First-principles data

barium peroxide (Pnma), pressure: 1.5 GPa by PBE (remark: doubtful) → me* 2.15 m0
mercury zinc selenide Hg4ZnSe5 (R3m), (0001)-plane biaxial strain: +1%, cell clamped out of plane by Stillinger-Weber (force field) → energy difference ΔE with respect to the unstrained lattice 2.123 meV atom⁻¹, average in-plane stress (tensile positive) 1.248 GPa